Calculated properties

| Crystal | Symmetry | Case | Method | Remark | Result |
|---|---|---|---|---|---|
| NbNiAs(100) surface | Pnma | 6.2 Å thick | GGA-PBEsol | - | work function Φ 4.8 eV |
| InAlTe3 | R3m | - | rVV10 | - | D(E) averaged from about 0.4 eV below to about 0.4 eV above EF 0.352 states/eV per atom |
| In2HfSiO7(010) surface | Cm | 4.4 Å thick | HSE06 | - | theoretical lowest direct bandgap 3.689 eV |
| LaY2Ag6Al6 | Fmmm | - | PET-OMat-S (machine-learned potential) | - | heat of formation -0.3 eV atom⁻¹ |
| Ni2CuAl4 | R-3m | - | HSE06 | - | theoretical band-gap energy 0.0 eV |
| alpha-cristobalite GeO2 | P41212 | Ti replacing Ge, 1/8 substitution | OFR2 | doubtful: it includes the strain energy of another functional's geometry | energy of substitution -4.2 eV |
| NiAs-type TiSe | P63/mmc | W substituting for Ti, 1 in 18 | LDA | doubtful: it includes the strain energy of another functional's geometry | energy of substitution 2.9 eV |
| Sc3InC | R-3m | Tl replacing In, 1/7 substitution | HSE06 | doubtful: the average over energy may be far from the value at the Fermi level itself, and can even change the other way | D(E) averaged from about 0.4 eV below to about 0.4 eV above EF 0.116 states/eV per atom |
| MgScAu4Al2 | R-3m | neutral Al-on-Au antisite (next to 4 Al, 6 Au, 3 Mg and 1 Sc), 32-atom cell, from the pure elements | r²SCAN | - | defect formation energy 0.7 eV |
| Ag7AuGa2Sb | Cm | - | GGA-PBEsol | - | volume per atom 17 A^3/atom |
| GaAl6P4As3 | R3m | neutral As vacancy (site 2 of 3), 42-atom cell, from the pure elements | HSE06 | doubtful: it includes the strain energy of another functional's geometry | defect formation energy 4.6 eV |
| CaMg2AsSb | P3m1 | neutral vacancy on the Mg sublattice (7-fold site), 45-atom simulation cell, with respect to the elemental phases | GGA-PBEsol | - | defect formation energy 2.4 eV |
| CaMgF4 | - | (001) film, thickness: approx. 8 Å, indexing: ordered cell, substitution: Br for outermost F | mBEEF | - | ionisation energy 7.6 eV |
| Y3AlN(110) surface | Cmcm | 13.6 Å thick | r²SCAN | - | mean nearest-neighbor separation 2.498 Å; distance between the top and bottom atomic planes of the slab 12.67 Å; minimum distance between any two atoms 2.196 Å |
| Nb8In(110) surface | I4/mmm | 6.9 Å thick | r²SCAN | - | work function Φ 4.5 eV |
| Sn3PtS8 | R-3m | - | MACE-MPA-0+D3(BJ) (machine-learned potential) | - | heat of formation -0.5 eV atom⁻¹ |